Simulation summary

When CH3F adsorbed on Al-terminated γ-TiAl(110) is calculated with rev-vdW-DF2, the nearest-neighbour F_ads–Al_surf distance is 2.24 Å, the largest C-H bond length inside the adsorbate is 1.10 Å and the C-F bond length of the adsorbed species is 1.44 Å. When PF on the Al/Ir-terminated (110) surface of IrAl is calculated with rev-vdW-DF2 (remark: an adsorbate has partly split), the nearest-neighbour F_ads–Al_surf distance is 1.79 Å, the nearest-neighbour P_ads–Ir_surf distance is 2.30 Å, the nearest-neighbour P_ads–Al_surf distance is 2.72 Å and the F-P bond length of the adsorbed species is 2.13 Å. We ran r²SCAN+rVV10 on amorphous Al2O3 with 7.2 F per nm², with adsorbed MoF6 (intact molecule, surface coverage 0.90 nm^-2) (remark: one small patch, and a learned potential made the glass; the surface is metastable, as it has a lower form; at best metastable, as a reacted form is lower in r2SCAN+rVV10) and found that its shortest interfacial F-Al bond, adsorbate F to substrate Al is 1.95 Å and its largest change in Mo-F bond length on adsorption is 0.118 Å.